Q: What does r2SCAN, from the optical spectrum give for LaSm₂Th₄N₇ (P6₃/mmc)?
A: The ħω_p (Drude) is 3.76 eV.

Task: estimate the r2SCAN, from the optical spectrum result for Na₂BaCd₄ (I4/mmm).
Answer: ħω_p (Drude) 3.58 eV

Q: What does r2SCAN, from the optical spectrum give for PrNi₁₂B₆ (Cmc2₁)?
A: The ħω_p (Drude) is 2.39 eV.

Q: What does r2SCAN+rVV10, from the optical spectrum give for K₃Mo₂O₇ (I4/mmm)?
A: The ħω_p (Drude) is 2.56 eV.